Calculations on K₂BeZnAs₂ [Pmmn, orthorhombic] with r2SCAN+rVV10 yield a calculated energy band gap of 1.16 eV.
Calculations on CoAlSb [F4̄3m, cubic] with phonons alone in r2SCAN, at 300 K yield an electron mean free path λ at room temperature (r2SCAN) of 11.7 nm.
Calculations on LiIn₂AlF₆ [Fm3̄m, cubic] with r²SCAN yield a theoretical density of 4.69 g/cm³, an energy above the lowest-energy combination of other phases of 90 meV per atom and a cohesive energy of 4.38 eV per atom.
Calculations on Cu3Tl2Al8Pb2 [I4/mmm] with r²SCAN yield an E_form of -0.08 eV per atom.
With r2SCAN+rVV10, we obtain for CaMnCdP₂ [P2₁/m, monoclinic] a magnetization M of 0.00 μB per atom.
With r²SCAN, we obtain for YBrF [P4/nmm, tetragonal] a spectral width of the transparent region above the lowest plasmon frequency of 2.78 eV, a hyperbolic bandwidth of 0.00 eV, a C* of 19, a CIE L* of 67, a colour coordinate a* of 2 and a CIELAB b* of 19.
With r2SCAN+rVV10, we obtain for InGa2Se3 [C2/m] a theoretical density of 5.14 g/cm³, an energy above the lowest-energy combination of other phases of 16 meV per atom and a cohesive energy of 3.46 eV per atom.
With r²SCAN, we obtain for rock salt-derived Mg₂NbN₃ [C2/m, monoclinic] a clamped-ion dielectric permittivity ε(∞) of 8.35, a frequency of the softest optical mode at the Brillouin-zone center of -82 1/cm and a highest Γ-point phonon frequency including LO–TO splitting of 716 1/cm.
With r²SCAN, we obtain for YBiO2Br2 [P4mm] a magnetization M of 0.00 μB per atom.
With PBEsol, we obtain for Li₃Ag₃In₂ [R3m, rhombohedral] a temperature coefficient of resistivity (TCR) due to electron-phonon scattering at room temperature of 0.35 % per K.
Calculations on Li₂CuAl [P6₃/mmc, hexagonal] with r2SCAN+rVV10 yield an atomic volume of 16.7 Å³ per atom.
With r²SCAN, we obtain for Ca₄HF₇ [Pm, monoclinic] an E_form of -3.76 eV per atom.